Calculated properties

Ta2NbVN4 (space group Pmm2), neutral Nb vacancy, 32-atom cell, from the pure elements | r2SCAN | formation energy 4.2 eV
(311) L12 CrPt3 surface, 4.7 Å film | PBEsol | density of states within about 0.2 eV of the Fermi level 1.149 states/eV per atom | spin polarisation near the Fermi level 49.51 %
Ir3ZnGa2 (space group P4/mmm), Cd substituting for Zn, 1 in 4 | r2SCAN | substitution energy 1.2 eV
Sc3AsTe3 (space group P2_1/m), Se_As defect, 1 in 4 | AM05 | density of states within about 0.4 eV of the Fermi level 0.247 states/eV per atom
intermetallic ZrTaIr6 (space group P4/mmm) | vdW-DF-C09 | density of states within about 0.4 eV of the Fermi level 0.567 states/eV per atom
intermetallic In4Sn5 (space group C2/m) | N12 | density of states within about 0.2 eV of the Fermi level 0.478 states/eV per atom
lanthanum ruthenium zinc carbide LaRu2Zn2C (space group P4/mmm), B_C defect, 1 in 4 | r2SCAN | substitution energy -0.5 eV
Zn5SSe2Te2 (space group Cm) | optB88-vdW (remark: doubtful) | hole mass (harmonic mean over directions) 0.439 m_e
Pt3TiTeSe7 (space group Cm), sheet, 2 layers | rev-vdW-DF2 (remark: doubtful) | electron affinity 5.5 eV
potassium thallium sulfide KTlS (space group P2_1/m), (100)-oriented surface, 5.6 Å film | PBEsol | ionization potential 3.5 eV
intermetallic TiWCo6Al4 (space group Pmmm) | r2SCAN | formation energy -0.4 eV per atom
BeCu2Br4 (space group I-42m), (100) surface, 8.4 Å film | SCAN+rVV10 | electron affinity 3.2 eV
SiTe2 (space group C2/c) | BEEF-vdW | volume 39 Å³ per atom
InGaSeTe (space group P6_3mc), sheet, 3 layers | HSE06+D3 | mean distance to the nearest neighbour 2.638 Å | height between the outermost atoms 22.44 Å | mean spacing of the layers 8.654 Å
(11-20) NaYSSe surface (space group R3m), 4.0 Å film | PBEsol | ionization potential 5.6 eV
tantalum tungsten selenide Ta3WSe8 (space group Cm), sheet, 2 layers | HSE06+D3(BJ) | density of states within about 0.2 eV of the Fermi level 0.324 states/eV per atom
Hf2Nb2CoNiGe4 (space group Cm) | PET-OMat-S (machine-learned potential) | shear modulus (Hill average) 72.91 GPa | Young's modulus (Hill average) 190.6 GPa | highest zone-centre vibration of the computed cell 325.8 cm⁻¹ | energy of mixing from HfNbNiGe2 and HfNbCoGe2 in the C2/m structure 0.010 meV/atom | Poisson's ratio (Hill average) 0.307 | longitudinal speed of sound in a polycrystal 5.142 km/s
CuIrS2 (space group C2/m), (100) surface, 5.8 Å film | r2SCAN (remark: doubtful: the cells may differ in a second way, such as a distortion that only some of them made, so their differences needn't come from the stated change) | ionization potential 4.4 eV
(100) Au2GeSb surface (space group Pmmn), 12.5 Å film | PBEsol | work function 4.6 eV
beryllium zinc telluride Be2ZnTe3 (space group Cc), (010)-oriented surface, 12.2 Å film | r²SCAN+rVV10 | electron affinity 3.3 eV
tantalum vanadium tin sulfide TaV2SnS8 (space group P2/m), Ga_V defect (site 2 of 2), 1 in 4 | r²SCAN+D3(BJ) | lattice constant a 6.117 Å | lattice constant b 3.468 Å | lattice constant c 11.45 Å | mean distance from the doped site to its 6 nearest neighbours 2.465 Å | change in volume per atom 1.812 %
cadmium mercury telluride Cd2HgTe3 (space group Cc), (010)-oriented surface, 13.8 Å film | r2SCAN | ionization potential 5.4 eV
In5NP2Sb2 (space group R3m) | PET-OMat-S (machine-learned potential) | bulk modulus 47 GPa
Fr2Na3I5 (space group C2/m), (010) surface, 4.9 Å film | PBEsol | mean distance to the nearest neighbour 3.201 Å | distance between the film's outermost nuclei 3.857 Å | shortest distance between two atoms 3.024 Å
copper indium silicide Cu2InSi (space group P2_1/m) | PBEsol | volume 15 Å³ per atom
zirconium titanium tin oxide Zr4Ti3SnO16 (space group Pmm2) | PBEsol | hole mass (harmonic mean over directions) 2.534 m_e | highest zone-centre vibration of the computed cell 817.7 cm⁻¹
(110) intermetallic SmTl surface (space group Pm-3m), 5.5 Å film | PBEsol+SOC | surface energy 0.7 J/m²
HfZrO (space group P3m1), (11-20) surface, 4.8 Å film | SevenNet-0 (machine-learned potential) | surface energy 1.6 J/m²
Pd7Ag2, (10-11) film, about 11 Å thick ({311} on the underlying cubic axes), with Cd for the outermost Ag | r2SCAN | work function 4.6 eV
iron nickel nitride Fe3NiN (space group Pm-3m) | PBEsol | lattice constant a 3.700 Å [measured: a = 3.79 Å (cubic antiperovskite)]
(110) intermetallic Mg3Y4Ru2 surface (space group P2/m), 10.2 Å film | AM05 (remark: doubtful: it includes the strain energy of another functional's geometry) | surface energy 1.3 J/m²
(100) intermetallic Sc2Cu2Zn3 surface (space group C2/m), 8.3 Å film | vdW-DF3-opt1 (remark: doubtful: it includes the strain energy of another functional's geometry) | surface energy 1.6 J/m²